Calculated properties

AlN, V_Al–C_N center, overall spin moment 1 μB when the defect charge is -1, 0 μB when it is -2 by HSE06 (remark: one charge is never the lowest (negative U)) => ΔQ (-1/-2) 1.15 amu^½ Å, maximum displacement of any atom between the q = -1 and q = -2 geometries 0.13 Å
reaction Ni(CH2CHCH2)(Cp)* → Ni(Cp)* + CH2CHCH2* on Ni/Si-terminated NiSi(111) precovered with 1.7 CH2CHCH2 per nm², surface cell area 1.16 nm² by harmonic transition-state theory on rev-vdW-DF2 (remark: this method missed its lab check on clean surfaces' barriers; only an estimate, as no saddle converged; may be too fast, as any rise to the separated fragments isn't counted) => log10 of the forward rate coefficient in s⁻¹ at 200 °C 8.6, log10 of the forward rate coefficient in s⁻¹ at 300 °C 9.4, log10 of the forward rate coefficient in s⁻¹ at 400 °C 10.0, log10 of the unblocked reaction probability per gas-surface encounter at 300 °C (no blocking by the layer) 0.0
β-Si3N4 in P63/m, Mg on Si's site next to interstitial H, in its lowest form at each charge by HSE06 (remark: not checked against measurements) => (0/-1) acceptor level above the valence band 0.70 eV, d(ET − EV)/dp, 0/-1 level 0 meV/GPa, d[EC − ε(0/-1)]/dP 14 meV/GPa
the reaction Co(CH2CHCH2)(CO)3* → Co(CO)3* + CH2CHCH2* on Co/Si-terminated CoSi(100) precovered with 2.6 CH2CHCH2 per nm², 1.56 nm² cell by rev-vdW-DF2 (remark: this method missed its lab check on clean surfaces' barriers) => activation energy (Ea) relative to the adsorbed reactant state 1.18 eV, ETS(covered) − ETS(clean), both relative to the gas phase 0.46 eV
the reaction Cu(P(CH3)3)(Cp)* → Cu(Cp)* + P(CH3)3* on Al-terminated θ-CuAl2(001) precovered with 6.0 C2H5 per nm², 1.83 nm² cell by harmonic transition-state theory on rev-vdW-DF2 (remark: this method missed its lab check on clean surfaces' barriers; the surface itself rearranges; it may split as it lands; the layer rearranges into a higher form than its reference, and a lower one may exist; the search may have missed a lower arrangement of the layer; getting through the layer probably has a higher barrier; may be too fast, as any rise to the separated fragments isn't counted) => log10 of the forward rate coefficient in s⁻¹ at 200 °C -8.0, log10 of the forward rate coefficient in s⁻¹ at 300 °C -4.6, log10 of the forward rate coefficient in s⁻¹ at 400 °C -2.2
Ti–O bond cleavage in Ti(OH)2F-OTi(OH)3 (a cluster model of TiO2) by H2O2 in aqueous solution with the reagent's O–O bond left intact, microsolvated by 3 extra waters, 1 mol/L etchant, metal binds the entering ligand first by PBE0-D3(BJ)/SMD//B3LYP-D4 (remark: this method missed its lab check; includes the metal's uptake of water; the metal may hold too few waters; forms with a further bridge, which can be much lower, were left out) => Gibbs free energy of the third intermediate (bond intact, new non-water ligand on the metal) relative to the separated reactants at 25 °C -27.9 kJ/mol, free energy of the Ti–O bond-breaking transition state TS4 relative to the isolated reactants at 25 °C 0.6 kJ/mol, product-complex free energy at 25 °C, referenced to the free reactants -4.2 kJ/mol
Co thermal ALD on Co(0001) with Co(CH2CHCH2)(CO)3 as the precursor and O3 as the co-reactant, doses: 10 Pa for 2 s then 100 Pa for 10 s, with 5 s purges by a mean-field microkinetic model on r²SCAN+rVV10//rev-vdW-DF2 (worse than guessing on published processes) (remark: this model missed its lab check; the growth of metal is probably false, as such processes give oxides; the model has no sink for the precursor's carbon, so any that stays limits growth; saturation is unsure, as dense layers rebuild the surface; unlimited, CVD-like growth from an endless supply of gas, with solid C favoured; the precursor alone deposits more if its residues can form a compound) => net Co deposition per ALD cycle at 300 °C 16 atoms/nm², net Co deposition per ALD cycle at 400 °C 28 atoms/nm²
product complex of the gas-phase protonolysis PtF6 + (CH3)3CNH2 → Pt((CH3)3CNH)F5 + HF, total spin 1 by ωB97X-D3(BJ) => hydrogen–fluorine distance for the bond that the reaction forms 0.95 Å, Mayer bond order (MBO) of the H–F bond created during the reaction 0.89